Computed values

Compound  Case  Method  Remark  Bader charge of the reacting Hf atom at the transition state [e]  Bader charge of the reacting O atom at the transition state [e]  Bader charge of the reacting S atom at the transition state [e]  Bader charge of the reacting H atom at the transition state [e]
a-HfO<sub>2</sub> with a surface OH coverage of 6.7 per nm²  reaction EtSH → SEt* + H* (by S-H scission; EtSH = ethanethiol), 1.19 nm² supercell  r²SCAN+rVV10  one patch of a glass that a learned potential made; other bonds change too  2.68  -1.27  -0.47  0.42